DFT results

Task: estimate the r²SCAN result for an O atom (bonded to 2 In and 1 Zn; 2.52 Å from the defect) at interstitial H (charge -1; as H on metal; nearest metals Zn at 1.7 Å, In at 1.9 Å, Zn at 2.3 Å, In at 2.7 Å and In at 3.3 Å) in amorphous In-Ga-Zn-O (In:Ga:Zn = 3:1:1) (remark: such values missed their lab check; a learned potential made the glass; usually not the lowest form at this charge; includes a lasting rearrangement of the glass).
Answer: C_Q(¹⁷O) 3.75 MHz and EFG tensor asymmetry 0.48

Task: estimate the r²SCAN result for an O atom (bonded to 2 In and 1 Ga; 2.89 Å from the defect) at an O vacancy (charge +2; the missing O was bonded to 2 In, 1 Ga and 1 Zn; nearest metals In at 2.4 Å, In at 2.5 Å, Zn at 2.5 Å, Ga at 2.9 Å and Ga at 3.4 Å) in amorphous InGaZnO4 (cooled at 3 K/ps) (remark: such values missed their lab check; a learned potential made the glass).
Answer: C_Q(¹⁷O) 5.62 MHz and EFG tensor asymmetry 0.44

Task: estimate the r²SCAN result for an O atom (bonded to 4 In at 2.16 to 2.23 Å) (the lower in coupling of 2 such) in amorphous In-Ga-Zn oxide (In:Ga:Zn = 10:1:1) (defect-free, quenched sample 2) (remark: such values missed their lab check; a learned potential made the glass; the sign means little, as η is near 1).
Answer: C_Q(¹⁷O) -1.03 MHz and EFG tensor asymmetry 0.96

Task: estimate the LAK on r²SCAN geometries result for an O atom (bonded to 3 In and 1 Ga; 2.60 Å from the defect) at an O vacancy holding two H (charge +2; as one H on metal and a hydroxyl; the missing O was bonded to 3 In and 1 Zn; nearest metals Zn at 1.8 Å, In at 2.1 Å, In at 2.4 Å, In at 2.4 Å and Ga at 3.8 Å) in amorphous In-Ga-Zn oxide (In:Ga:Zn = 2:1:1) (remark: such values missed their lab check; a learned potential made the glass).
Answer: C_Q(¹⁷O) 2.31 MHz

Task: estimate the r²SCAN result for an O atom (bonded to 1 In and 2 Ga at 1.87 to 2.11 Å) in amorphous In-Ga mixed oxide with a molar In-to-Ga ratio of 1:5 (pristine structure from quench run 2) (remark: such values missed their lab check; a learned potential made the glass).
Answer: C_Q(¹⁷O) 5.70 MHz and EFG tensor asymmetry 0.39

Q: What does r²SCAN give for an O atom (bonded to 2 In and 2 Zn; 3.41 Å from the defect) at an O vacancy (charge 0; the missing O was bonded to 1 In and 3 Zn; nearest metals In at 1.5 Å, Zn at 1.8 Å, Zn at 1.9 Å, Zn at 2.6 Å and Zn at 3.0 Å) in amorphous In-Ga-Zn-O (In:Ga:Zn = 5:1:6) (remark: such values missed their lab check; a learned potential made the glass)?
A: The C_Q(¹⁷O) is 0.82 MHz and the EFG tensor asymmetry is 0.62.

Task: estimate the r²SCAN result for an O atom (bonded to 4 In; to 3 In and 1 Zn without the defect; 3.96 Å from the defect) at an O vacancy holding two H (charge +2; as one H on metal and a hydroxyl; the missing O was bonded to 2 In and 2 Ga; nearest metals Ga at 1.8 Å, Ga at 2.2 Å, In at 2.4 Å, In at 2.5 Å and Zn at 3.5 Å) in amorphous In-Ga-Zn oxide (In:Ga:Zn = 4:2:3) (remark: such values missed their lab check; a learned potential made the glass).
Answer: C_Q(¹⁷O) -2.29 MHz and EFG tensor asymmetry 0.35

Q: What does HSE06 on r²SCAN geometries give for an O atom (bonded to 3 In and 1 Zn; 3.91 Å from the defect) at interstitial H (charge +1; as a hydroxyl; nearest metals Ga at 2.5 Å, Ga at 2.5 Å, In at 2.6 Å, Ga at 2.7 Å and In at 3.1 Å) in amorphous In-Ga-Zn-O (In:Ga:Zn = 2:2:1) (remark: such values missed their lab check; a learned potential made the glass)?
A: The C_Q(¹⁷O) is -2.86 MHz.

Task: estimate the r²SCAN result for an O atom (bonded to 2 In and 2 Zn; 3.14 Å from the defect) at an O vacancy holding one H (charge +1; as H on metal; the missing O was bonded to 2 In and 1 Zn; nearest metals Zn at 1.8 Å, In at 2.1 Å, Zn at 2.7 Å, In at 2.7 Å and Zn at 2.9 Å) in amorphous In-Zn mixed oxide with a molar In-to-Zn ratio of 1:3 (remark: such values missed their lab check; a learned potential made the glass; includes a lasting rearrangement of the glass).
Answer: C_Q(¹⁷O) 3.46 MHz and EFG tensor asymmetry 0.21

Task: estimate the HSE06 on r²SCAN geometries result for an O atom (bonded to 1 In, 1 Ga and 2 Zn at 1.83 to 2.26 Å) in amorphous In-Ga-Zn oxide (In:Ga:Zn = 2:1:2) (defect-free, quenched sample 2) (remark: such values missed their lab check; a learned potential made the glass).
Answer: C_Q(¹⁷O) -1.45 MHz